Simulation summary

Formula & Space group & System & Method & Remark & Result \\
\hline
LaAuS2 & Pbcm & Zr substituting for La, 1 in 8 & HSE06 & - & calculated widest gap near the Fermi level 1.711 eV; calculated gap between filled and empty levels 0.000 eV \\
V2Mo5 intermetallic & C2/m & (001)-oriented surface, thickness t = 20.4 Å & r2SCAN & - & surface energy 3.45 J/m² \\
Pd3AuSn2Sb6 & R-3 & Ag substituting for Pd, 1 in 6 & r2SCAN & - & substitution energy 1.44 eV \\
sodium beryllium arsenide (NaBeAs) & P63/mmc & lead substitutional on sodium, substituted fraction x = 1/8 & HSE06 & doubtful & substitution energy 2.11 eV \\
Ba5Ga5Sn intermetallic & P-6m2 & aluminum substitutional on tin, substituted fraction x = 1/4 & r2SCAN & - & density of states within about 0.4 eV of the Fermi level 0.423 states/eV per atom \\
Mg2Pd3Cu3 intermetallic & Pmmm & neutral magnesium antisite on the copper site (next to 4 Cu, 4 Mg and 4 Pd), 32-atom host supercell & r2SCAN & - & density of states within about 0.4 eV of the Fermi level 0.225 states/eV per atom \\
cadmium mercury sulfide (Cd2HgS3) & P63mc & neutral cadmium vacancy defect (site 2 of 2), 36-atom host supercell & vdW-DF-cx & doubtful: the moment doesn't fit the electron count, so bands are partly filled on this k-mesh & net spin moment of the cell 0.751 μB; largest spin moment on one atom 0.136 μB \\
Hf3Cr2N5 & I4/mmm & (110) surface, 8.8 Å film & HSE06 & - & calculated band gap 0.00 eV \\
cobalt nickel palladium antimonide (Co2NiPd11Sb2) & I4/mmm & - & PBEsol+DMFT & - & largest lasting moment of a d shell in the paramagnet 1.899 μB; largest instantaneous moment of a d shell 1.998 μB \\
yttrium iridium germanide (YIrGe) & Pnma & (010)-oriented surface, thickness t = 6.4 Å & PET-MAD-S 1.6 (machine-learned potential) & - & surface energy 1.67 J/m² \\
CGe3Si2Sn2 & Cmm2 & phosphorus substitutional on carbon (next to 4 Sn), 25% P doping & PBEsol & - & density of states within about 0.4 eV of the Fermi level 0.114 states/eV per atom \\
PdS & P-3m1 & neutral S vacancy, under +2% of biaxial strain in the (0001) plane, 36-atom cell & PBEsol & - & density of states within about 0.4 eV of the Fermi level 0.579 states/eV per atom \\
Ni4Pt4Cu intermetallic & I4/mmm & - & EAM (force field) & - & volume 12.4 Å³ per atom \\
CO4Si & P21 & neutral oxygen vacancy defect (site 3 of 4), 24-atom host supercell & HSE06@PBE & - & calculated widest gap near the Fermi level 7.156 eV; calculated gap between filled and empty levels 7.156 eV \\
cadmium mercury zinc telluride (Cd2Hg3Zn2Te7) & Cm & - & r2SCAN & - & lattice constant a 7.876 Å; lattice constant b 4.547 Å; lattice constant c 26.25 Å \\
Sr3Hg2Sn2 & Immm & - & r2SCAN & - & calculated band gap 0.00 eV \\